We ran transition-state theory on HSE06-D3(BJ)//r2SCAN+rVV10 with a CCSD(T) cluster correction on the etch step (*Si)2(*SiH)SiH + CF2(g) → (*Si)2SiH-CF2-*SiH (CF2 inserting into the Si-Si dimer bond) on Si(100)-(2×1), with one H on each dimer atom (1.18 nm² cell) (remark: r2SCAN+rVV10 missed its lab check on barriers) and found that its log10 of the rate of crossing the barrier in s⁻¹ (from the gas at 1 Torr, per free site, 25 °C) is -11.9, its log10 of the rate of crossing the barrier in s⁻¹ (from the gas at 1 Torr, per free site, 250 °C) is -6.2, its log10 of the rate of crossing the barrier in s⁻¹ (from the gas at 1 Torr, per free site, 600 °C) is -3.0 and its log10 of the rate constant of crossing the barrier in s⁻¹ (from the adsorbed state, 25 °C) is -3.4. We ran transition-state theory on rev-vdW-DF2//r2SCAN+rVV10 on the reaction N-HfCl3* + N2H4 → N-HfCl2(NHNH2)* + HCl (co-reactant's ligand exchange; following N-H* + HfCl4 → N-HfCl3* + HCl; the grafted Hf is bonded to one N and three NH2 of the surface) on NH2/NH-terminated β-Si3N4(0001) (6.0 NH2 nm⁻², 6.0 NH nm⁻²) (A = 1.50 nm² per surface cell) (remark: r2SCAN+rVV10 missed its lab check on barriers; a higher saddle may lie on the way; the products lie above the transition state) and found that its log10 of the rate of crossing the barrier in s⁻¹ (from the gas at 1 Torr, per free site, 100 °C) is -4.7, its log10 of the rate of crossing the barrier in s⁻¹ (from the gas at 1 Torr, per free site, 200 °C) is -3.6, its log10 of the rate of crossing the barrier in s⁻¹ (from the gas at 1 Torr, per free site, 300 °C) is -2.9, its log10 of the rate of crossing the barrier in s⁻¹ (from the gas at 1 Torr, per free site, 400 °C) is -2.4, its log10 of the rate constant of crossing the barrier in s⁻¹ (from an intermediate, 100 °C) is -0.4 and its log10 of the rate constant of crossing the barrier in s⁻¹ (from an intermediate, 200 °C) is 2.4. When the reaction GeH4(g) + H* → GeH3* + H2(g) (exchange with a surface group; the molecule's Ge atom gives one of its own H atoms to the leaving group, and takes the surface's) at a surface Ge atom next to Ge on H/Si(001)-(2×1) (A = 2.36 nm² per surface cell) is calculated with transition-state theory on RPBE//r2SCAN+rVV10 (remark: not checked against measurements; a lower path may exist), the log10 of the rate of crossing the barrier in s⁻¹ (from the gas at 1 Torr, per free site, 400 °C) is -11.4, the log10 of the rate of crossing the barrier in s⁻¹ (from the gas at 1 Torr, per free site, 600 °C) is -7.5, the log10 of the rate of crossing the barrier in s⁻¹ (from the gas at 1 Torr, per free site, 800 °C) is -5.1 and the log10 of the rate of crossing the barrier in s⁻¹ (from the gas at 1 Torr, per free site, 1000 °C) is -3.3. When the etch step (*O)2SiF2 + HF(g) → (*O)SiF3 + *OH (HF breaking the Si-O back bond, with a neighbouring group of the surface as the proton's relay; once the site has reacted with 1 HF) on amorphous SiO2 with 4.1 OH per nm² (at a site where one Si atom starts bonded to F at 1.57, F at 1.57, O at 1.61, O at 1.61 Å, 1.45 nm² cell) is calculated with transition-state theory on RPBE//r2SCAN+rVV10 (remark: r2SCAN+rVV10 missed its lab check on barriers; a higher saddle may lie on the way; one patch of a glass that a learned potential made; one site of one small amorphous model; the surface is metastable, as it has a lower form), the log10 of the rate of crossing the barrier in s⁻¹ (from the gas at 1 Torr, per free site, 250 °C) is -14.1, the log10 of the rate of crossing the barrier in s⁻¹ (from the gas at 1 Torr, per free site, 600 °C) is -7.8, the log10 of the rate constant of crossing the barrier in s⁻¹ (from the adsorbed state, 25 °C) is -22.2, the log10 of the rate constant of crossing the barrier in s⁻¹ (from the adsorbed state, 250 °C) is -7.9 and the log10 of the rate constant of crossing the barrier in s⁻¹ (from the adsorbed state, 600 °C) is -0.3. We ran transition-state theory on RPBE//r2SCAN+rVV10 on the ligand transfer F* + BBr3 → Br* + BFBr2, which hands Br to a top Hf atom (originally bonded to 6 F) on HfF4(100) facet (surface area of 1.52 nm² per cell) (remark: r2SCAN+rVV10 missed its lab check on barriers; a lower path may exist) and found that its log10 of the rate of crossing the barrier in s⁻¹ (from the gas at 1 Torr, per free site, 150 °C) is -9.0, its log10 of the rate of crossing the barrier in s⁻¹ (from the gas at 1 Torr, per free site, 250 °C) is -7.2 and its log10 of the rate of crossing the barrier in s⁻¹ (from the gas at 1 Torr, per free site, 350 °C) is -5.9. When the reaction SiHCl(g) + H* → SiH2Cl* (insertion in a surface bond) at a surface C atom at a step's edge on bilayer-stepped 4H-SiC(0001):H surface (A = 2.62 nm² per surface cell) is calculated with transition-state theory on rev-vdW-DF2//r2SCAN+rVV10 (remark: not checked against measurements), the log10 of the rate of crossing the barrier in s⁻¹ (from the gas at 1 Torr, per free site, 1100 °C) is -1.2, the log10 of the rate of crossing the barrier in s⁻¹ (from the gas at 1 Torr, per free site, 1350 °C) is -0.5, the log10 of the rate of crossing the barrier in s⁻¹ (from the gas at 1 Torr, per free site, 1600 °C) is -0.1, the log10 of the rate constant of crossing the barrier in s⁻¹ (from the adsorbed state, 1100 °C) is 7.5, the log10 of the rate constant of crossing the barrier in s⁻¹ (from the adsorbed state, 1350 °C) is 8.4 and the log10 of the rate constant of crossing the barrier in s⁻¹ (from the adsorbed state, 1600 °C) is 9.0. We ran transition-state theory on ωB97M-V//r2SCAN+rVV10 on the etch step *HfCl3 + HF(g) → *HfCl3-F + H (on 1 O) (HF splitting its H-F bond) on chlorinated monoclinic HfO2(-111) bearing 2.3 terminal Cl nm⁻² and 6.9 bridging Cl nm⁻² (surface area of 1.31 nm² per cell) (remark: not checked against measurements; includes the strain of a crowded layer) and found that its log10 of the rate of crossing the barrier in s⁻¹ (from the gas at 1 Torr, per free site, 25 °C) is -11.2, its log10 of the rate of crossing the barrier in s⁻¹ (from the gas at 1 Torr, per free site, 250 °C) is -5.5, its log10 of the rate of crossing the barrier in s⁻¹ (from the gas at 1 Torr, per free site, 600 °C) is -2.4, its log10 of the rate constant of crossing the barrier in s⁻¹ (from the adsorbed state, 25 °C) is -6.7, its log10 of the rate constant of crossing the barrier in s⁻¹ (from the adsorbed state, 250 °C) is 1.2 and its log10 of the rate constant of crossing the barrier in s⁻¹ (from the adsorbed state, 600 °C) is 5.3. When the reaction Ga(CH3)3(g) + H* → Ga(CH3)2* + CH4(g) (exchange with a surface group; the molecule's C atom bonds to the surface group's H atom, and the rest of the molecule stays on the surface) at a surface P atom on H-terminated In0.5Ga0.5P(001)-(2×2) (1 H atom per dimer, A_cell = 1.28 nm²) is calculated with transition-state theory on ωB97M-V//r2SCAN+rVV10 (remark: not checked against measurements; one random arrangement of the alloy), the log10 of the rate of crossing the barrier in s⁻¹ (from the gas at 1 Torr, per free site, 400 °C) is -2.1, the log10 of the rate of crossing the barrier in s⁻¹ (from the gas at 1 Torr, per free site, 550 °C) is -1.6, the log10 of the rate of crossing the barrier in s⁻¹ (from the gas at 1 Torr, per free site, 700 °C) is -1.3, the log10 of the rate constant of crossing the barrier in s⁻¹ (from the adsorbed state, 400 °C) is 3.5, the log10 of the rate constant of crossing the barrier in s⁻¹ (from the adsorbed state, 550 °C) is 5.2 and the log10 of the rate constant of crossing the barrier in s⁻¹ (from the adsorbed state, 700 °C) is 6.4. We ran transition-state theory on rev-vdW-DF2//r2SCAN+rVV10 on the reaction SiH4(g) + Cl* → SiH3* + HCl(g) (exchange with a surface group; the two bonds swap partners) at a surface Ge atom on Cl-passivated Ge(111) (A = 1.25 nm² per surface cell) (remark: not checked against measurements) and found that its log10 of the rate of crossing the barrier in s⁻¹ (from the gas at 1 Torr, per free site, 300 °C) is -16.5, its log10 of the rate of crossing the barrier in s⁻¹ (from the gas at 1 Torr, per free site, 400 °C) is -13.6 and its log10 of the rate of crossing the barrier in s⁻¹ (from the gas at 1 Torr, per free site, 500 °C) is -11.4. We ran transition-state theory on r2SCAN+rVV10 on the reaction SiH2Cl2(g) → SiH2Cl* + Cl* (dissociative adsorption) at the two atoms of one dimer (bare Si and bare Si) on H-covered silicon (001) surface with 2×1 periodicity, apart from the reaction site, containing one subsurface Ga atom just under the reaction site (A = 2.36 nm² per surface cell) (remark: this method missed its lab check on barriers) and found that its log10 of the rate of crossing the barrier in s⁻¹ (from the gas at 1 Torr, per free site, 400 °C) is 0.8, its log10 of the rate of crossing the barrier in s⁻¹ (from the gas at 1 Torr, per free site, 600 °C) is 1.1, its log10 of the rate of crossing the barrier in s⁻¹ (from the gas at 1 Torr, per free site, 800 °C) is 1.3, its log10 of the rate of crossing the barrier in s⁻¹ (from the gas at 1 Torr, per free site, 1000 °C) is 1.4, its log10 of the rate constant of crossing the barrier in s⁻¹ (from the adsorbed state, 400 °C) is 9.0 and its log10 of the rate constant of crossing the barrier in s⁻¹ (from the adsorbed state, 600 °C) is 9.6. When the ligand transfer F* + SiHCl(CH3)2 → H* + SiFCl(CH3)2, which hands H to a top Al atom (originally bonded to 2 O and 2 F) on non-crystalline Al2O3 with 7.2 F atoms per square nanometre (surface area of 1.11 nm² per cell) is calculated with transition-state theory on rev-vdW-DF2//r2SCAN+rVV10 (remark: r2SCAN+rVV10 missed its lab check on barriers; one patch of a glass that a learned potential made; the barrier may be largely the molecule's release from another site; the surface is metastable, as it has a lower form), the log10 of the rate of crossing the barrier in s⁻¹ (from the gas at 1 Torr, per free site, 150 °C) is -5.5, the log10 of the rate of crossing the barrier in s⁻¹ (from the gas at 1 Torr, per free site, 250 °C) is -4.4, the log10 of the rate of crossing the barrier in s⁻¹ (from the gas at 1 Torr, per free site, 350 °C) is -3.7, the log10 of the rate constant of crossing the barrier in s⁻¹ (from the adsorbed state, 150 °C) is -1.4, the log10 of the rate constant of crossing the barrier in s⁻¹ (from the adsorbed state, 250 °C) is 1.2 and the log10 of the rate constant of crossing the barrier in s⁻¹ (from the adsorbed state, 350 °C) is 3.0. When the reaction AsH3(g) → AsH2* + H* (dissociative adsorption; AsH2 goes to the Si atom and H to the Sn atom) at the two atoms of one dimer (bare Si and bare Sn) on 2×1 reconstruction of the clean Si(001) surface (A = 2.36 nm² per surface cell) is calculated with transition-state theory on HSE06-D3(BJ)//r2SCAN+rVV10 (remark: r2SCAN+rVV10 missed its lab check on barriers; a lower path may exist), the log10 of the rate of crossing the barrier in s⁻¹ (from the gas at 1 Torr, per free site, 400 °C) is 3.8, the log10 of the rate of crossing the barrier in s⁻¹ (from the gas at 1 Torr, per free site, 600 °C) is 3.5, the log10 of the rate of crossing the barrier in s⁻¹ (from the gas at 1 Torr, per free site, 800 °C) is 3.3, the log10 of the rate of crossing the barrier in s⁻¹ (from the gas at 1 Torr, per free site, 1000 °C) is 3.2, the log10 of the rate constant of crossing the barrier in s⁻¹ (from the adsorbed state, 400 °C) is 5.1 and the log10 of the rate constant of crossing the barrier in s⁻¹ (from the adsorbed state, 600 °C) is 6.9. When the reaction O-Mg(C5H5)* + H2O → O-Mg(OH)* + CpH (co-reactant's ligand exchange; following O-H* + MgCp2 → O-Mg(C5H5)* + CpH; the grafted Mg is bonded to one O and two OH of the surface) on hydroxylated MgO(111) with 13.1 bridging OH groups nm⁻² (A = 0.91 nm² per surface cell) is calculated with transition-state theory on RPBE//r2SCAN+rVV10 (remark: r2SCAN+rVV10 missed its lab check on barriers; a lower path may exist; the products lie above the transition state), the log10 of the rate of crossing the barrier in s⁻¹ (from the gas at 1 Torr, per free site, 100 °C) is -4.0, the log10 of the rate of crossing the barrier in s⁻¹ (from the gas at 1 Torr, per free site, 200 °C) is -2.7, the log10 of the rate of crossing the barrier in s⁻¹ (from the gas at 1 Torr, per free site, 300 °C) is -1.8, the log10 of the rate of crossing the barrier in s⁻¹ (from the gas at 1 Torr, per free site, 400 °C) is -1.1 and the log10 of the rate constant of crossing the barrier in s⁻¹ (from the adsorbed state, 100 °C) is 4.9. We ran transition-state theory on RPBE//r2SCAN+rVV10 on the reaction NH3(g) → NH2* + H* (dissociative adsorption; NH2 goes to the Ga atom and H to the N atom) at two bonded surface atoms (bare Ga and bare N) on clean (11-20)-oriented GaN surface (A = 1.14 nm² per surface cell) (remark: r2SCAN+rVV10 missed its lab check on barriers) and found that its log10 of the rate of crossing the barrier in s⁻¹ (from the gas at 1 Torr, per free site, 700 °C) is 1.3, its log10 of the rate of crossing the barrier in s⁻¹ (from the gas at 1 Torr, per free site, 900 °C) is 1.5, its log10 of the rate of crossing the barrier in s⁻¹ (from the gas at 1 Torr, per free site, 1100 °C) is 1.7, its log10 of the rate constant of crossing the barrier in s⁻¹ (from the adsorbed state, 700 °C) is 7.2, its log10 of the rate constant of crossing the barrier in s⁻¹ (from the adsorbed state, 900 °C) is 8.3 and its log10 of the rate constant of crossing the barrier in s⁻¹ (from the adsorbed state, 1100 °C) is 9.0.